With PBEsol, we obtain for Pd$_{8}$Ag (I4/mmm) (remark: without LO-TO splitting) a highest phonon wavenumber at q = 0 (without LO–TO splitting) of 201 cm^-1. Calculations on BaSr$_{2}$Sc$_{4}$O$_{9}$ (R$\bar{3}$m) with PBEsol (remark: without LO-TO splitting) yield a highest phonon wavenumber at q = 0 (without LO–TO splitting) of 747 cm^-1. With PBEsol, we obtain for NbFe$_{4}$Co (F$\bar{4}$3m) (remark: without LO-TO splitting) a highest phonon wavenumber at q = 0 (without LO–TO splitting) of 426 cm^-1. With PET-MAD-S 1.6 (machine-learned potential), we obtain for In$_{3}$GaN$_{2}$As$_{2}$ (Pmm2) (remark: without LO-TO splitting) a highest phonon wavenumber at q = 0 (without LO–TO splitting) of 502 cm^-1. Calculations on Co$_{3}$Fe (P6$_{3}$/mmc) with PET-OMat-S (machine-learned potential) (remark: without LO-TO splitting) yield a highest phonon wavenumber at q = 0 (without LO–TO splitting) of 276 cm^-1. With MACE-MPA-0 (machine-learned potential), we obtain for Ir$_{21}$B$_{6}$Sn$_{2}$ (Fm$\bar{3}$m) (remark: without LO-TO splitting) a highest phonon wavenumber at q = 0 (without LO–TO splitting) of 413 cm^-1. With PET-OMAD-S (machine-learned potential), we obtain for LiNbIrGa (F$\bar{4}$3m) (remark: without LO-TO splitting) a highest phonon wavenumber at q = 0 (without LO–TO splitting) of 410 cm^-1. Calculations on delta-TiH$_{2}$ (Fm$\bar{3}$m) (under uniaxial strain of -1% in the [110] direction) with r2SCAN (remark: doubtful: the cells may differ in a second way, such as a distortion that only some of them made, so their differences needn't come from the stated change; without LO-TO splitting) yield a highest phonon wavenumber at q = 0 (without LO–TO splitting) of 1364 cm^-1. With MACE-MPA-0 (machine-learned potential), we obtain for Na$_{4}$SO$_{5}$ (I4) (remark: without LO-TO splitting) a highest phonon wavenumber at q = 0 (without LO–TO splitting) of 844 cm^-1. With MACE-MPA-0 (machine-learned potential), we obtain for CuNbO$_{3}$ (R$\bar{3}$) (remark: without LO-TO splitting) a highest phonon wavenumber at q = 0 (without LO–TO splitting) of 674 cm^-1. Calculations on In3GaP2Bi2 (Amm2) with MACE-MPA-0 (machine-learned potential) (remark: without LO-TO splitting) yield a highest phonon wavenumber at q = 0 (without LO–TO splitting) of 278 cm^-1. Calculations on Ag$_{5}$Tl$_{3}$ (C2/m) with PET-OMat-S (machine-learned potential) (remark: doubtful: it relaxed to a cell whose proportions differ from the given one's by over 8%; without LO-TO splitting) yield a highest phonon wavenumber at q = 0 (without LO–TO splitting) of 123 cm^-1.